First-principles data

compound; space group; method; result
Pr4O3I4; Pmm2; r2SCAN+rVV10; "in-plane electron mass 0.84 mₑ; electron density-of-states effective mass 0.89 mₑ; effective density of states in the conduction band at room temperature 2.1e+19 cm^-3; energy distance from the lowest conduction band to the next 0.80 eV; mh 8.0 mₑ; hole effective mass parallel to the layers 5.9 mₑ"
Ni2CoBr6; C2/m; r2SCAN+U+rVV10; "in-plane electron mass 6.3 mₑ; electron density-of-states effective mass 12 mₑ; effective density of states in the conduction band at room temperature 1.1e+21 cm^-3; energy distance to the next-lowest conduction band with the same spin orientation 0.00 eV; mh 2.5 mₑ; hole effective mass parallel to the layers 1.7 mₑ"
C16H20Mo6N6NiO22; P-1; r2SCAN+rVV10; "in-plane electron mass 1.6 mₑ; electron density-of-states effective mass 4.7 mₑ; effective density of states in the conduction band at room temperature 2.6e+20 cm^-3; energy distance to the next-lowest conduction band with the same spin orientation 0.00 eV; spin splitting between the conduction band edges 0.01 eV; mh 9.8 mₑ"
BiInCl6; C2; r2SCAN+rVV10; "in-plane electron mass 1.8 mₑ; electron density-of-states effective mass 2.5 mₑ; effective density of states in the conduction band at room temperature 1e+20 cm^-3; energy distance from the lowest conduction band to the next 0.23 eV; mh 3.3 mₑ; hole effective mass parallel to the layers 3.5 mₑ"
InSbSe3; Cmc2_1; r2SCAN+rVV10; "in-plane electron mass 0.30 mₑ; electron density-of-states effective mass 0.50 mₑ; effective density of states in the conduction band at room temperature 8.8e+18 cm^-3; energy distance from the lowest conduction band to the next 0.46 eV; mh 0.47 mₑ; hole effective mass parallel to the layers 0.35 mₑ"
NpCCl; C2/m; r2SCAN+rVV10; "in-plane electron mass 1.0 mₑ; electron density-of-states effective mass 2.9 mₑ; effective density of states in the conduction band at room temperature 1.2e+20 cm^-3; energy distance to the next-lowest conduction band with the same spin orientation 0.38 eV; mh 3.1 mₑ; hole effective mass parallel to the layers 2.2 mₑ"
C4H6O6Zn; P21/c; r2SCAN+rVV10; "in-plane electron mass 1.9 mₑ; electron density-of-states effective mass 7.6 mₑ; effective density of states in the conduction band at room temperature 5.3e+20 cm^-3; energy distance from the lowest conduction band to the next 0.00 eV; mh 4.8 mₑ; hole effective mass parallel to the layers 3.3 mₑ"
NaH6TeO6F; R3; r2SCAN+rVV10; "in-plane electron mass 0.71 mₑ; electron density-of-states effective mass 0.69 mₑ; effective density of states in the conduction band at room temperature 1.4e+19 cm^-3; energy distance from the lowest conduction band to the next 4.05 eV; mh 12 mₑ; hole DOS effective mass 26 mₑ"
AgSnAsSe3; P2_1/m; r2SCAN+rVV10; "in-plane electron mass 0.25 mₑ; electron density-of-states effective mass 0.82 mₑ; effective density of states in the conduction band at room temperature 1.9e+19 cm^-3; energy distance from the lowest conduction band to the next 0.35 eV; mh 0.51 mₑ; hole effective mass parallel to the layers 0.53 mₑ"
silver iodate; Pbca; r2SCAN+rVV10; "in-plane electron mass 1.4 mₑ; electron density-of-states effective mass 1.1 mₑ; effective density of states in the conduction band at room temperature 3e+19 cm^-3; energy distance from the lowest conduction band to the next 0.27 eV; mh 5.0 mₑ; hole effective mass parallel to the layers 4.0 mₑ"
FeWCl5; C2/c; r2SCAN+U+rVV10; "in-plane electron mass 44 mₑ; electron density-of-states effective mass 18 mₑ; effective density of states in the conduction band at room temperature 1.9e+21 cm^-3; energy distance to the next-lowest conduction band with the same spin orientation 0.00 eV; spin splitting between the conduction band edges 0.01 eV; mh 4.0 mₑ"
Mg2NiBr6; C2/m; r2SCAN+U+rVV10; "in-plane electron mass 3.7 mₑ; electron density-of-states effective mass 10 mₑ; effective density of states in the conduction band at room temperature 8.1e+20 cm^-3; energy distance to the next-lowest conduction band with the same spin orientation 0.01 eV; mh 1.6 mₑ; hole effective mass parallel to the layers 1.1 mₑ"
Sb2OSeS; C2/m; r2SCAN+rVV10; "in-plane electron mass 1.6 mₑ; electron density-of-states effective mass 0.73 mₑ; effective density of states in the conduction band at room temperature 1.6e+19 cm^-3; energy distance from the lowest conduction band to the next 0.39 eV; mh 1.1 mₑ; hole effective mass parallel to the layers 1.8 mₑ"
BiScCl6; C2; r2SCAN+rVV10; "in-plane electron mass 22 mₑ; electron density-of-states effective mass 22 mₑ; effective density of states in the conduction band at room temperature 2.6e+21 cm^-3; energy distance from the lowest conduction band to the next 0.00 eV; mh 2.9 mₑ; hole effective mass parallel to the layers 2.7 mₑ"
BiGaAl2S6; C2/c; r2SCAN+rVV10; "in-plane electron mass 0.55 mₑ; electron density-of-states effective mass 1.1 mₑ; effective density of states in the conduction band at room temperature 2.8e+19 cm^-3; energy distance from the lowest conduction band to the next 0.45 eV; mh 2.4 mₑ; hole effective mass parallel to the layers 2.7 mₑ"
C14H13NO6Zn; P-1; r2SCAN+rVV10; "in-plane electron mass 7.1 mₑ; electron density-of-states effective mass 7.8 mₑ; effective density of states in the conduction band at room temperature 5.4e+20 cm^-3; energy distance from the lowest conduction band to the next 0.14 eV; mh 12 mₑ; hole effective mass parallel to the layers 11 mₑ"